DFT results

When the recoil ejection of CuCl from the surface of initially clean Cu(111) surface with Cl at a coverage of 4.6 × 10¹⁴ cm⁻² (kick along the outward normal to the group CuCl as a whole with ligands that it shared with its neighbours, which has 9 Cu-Cu and 2 Cl-Cu bonds to the surface and whose Cu lies 1.82 Å below the highest atom, 0.66 nm² cell at 0 K) is calculated with r2SCAN, the mean length of its Cu-Cu bonds to the surface (before the kick) is 2.53 Å, the mean length of its Cl-Cu bonds to the surface (before the kick) is 2.38 Å, the Cu-Cl bond length within the group (before the kick) is 2.36 Å, the Q_Bader(group) before recoil is -0.38 e, the atoms-in-molecules (AIM) charge on the kicked Cu before the impulse is 0.14 e and the pre-recoil average Bader net charge of the copper atoms bonded to it is 0.07 e.